## Sn2HgMgAs4 (I-4)
r2SCAN with spin-orbit coupling results
spin splitting at the conduction edge in r2SCAN: 0.000 meV
linear coefficient of the conduction edge's spin splitting in r2SCAN: 0.62 eV Å
share of Rashba's pattern in the conduction edge's spins in r2SCAN: 0.00 %
share of the conduction edge's spins on one axis in r2SCAN: 50 %
overall share of the conduction edge's spins on one axis in r2SCAN: 50 %
valley splitting of the valence edge in r2SCAN: 0.000 meV

## Pt2NaSe3 (P6_3mc)
r2SCAN with spin-orbit coupling results
spin splitting at the conduction edge in r2SCAN: 0.000 meV
linear coefficient of the conduction edge's spin splitting in r2SCAN: 0.07 eV Å
share of Rashba's pattern in the conduction edge's spins in r2SCAN: 61 %
share of the conduction edge's spins on one axis in r2SCAN: 99 %
overall share of the conduction edge's spins on one axis in r2SCAN: 50 %
valley splitting of the valence edge in r2SCAN: 0.000 meV

## CdAs2 (I4_122)
r2SCAN with spin-orbit coupling results
spin splitting at the conduction edge in r2SCAN: 0.000 meV
linear coefficient of the conduction edge's spin splitting in r2SCAN: 0.11 eV Å
share of Rashba's pattern in the conduction edge's spins in r2SCAN: 0.00 %
share of the conduction edge's spins on one axis in r2SCAN: 85 %
overall share of the conduction edge's spins on one axis in r2SCAN: 85 %
valley splitting of the valence edge in r2SCAN: 0.000 meV

## Cu2CdGeTeS3 (Cm)
r2SCAN with spin-orbit coupling results
spin splitting at the conduction edge in r2SCAN: 8 meV
linear coefficient of the conduction edge's spin splitting in r2SCAN: 0.49 eV Å
share of Rashba's pattern in the conduction edge's spins in r2SCAN: 99 %
share of the conduction edge's spins on one axis in r2SCAN: 59 %
overall share of the conduction edge's spins on one axis in r2SCAN: 59 %
valley splitting of the valence edge in r2SCAN: 0.000 meV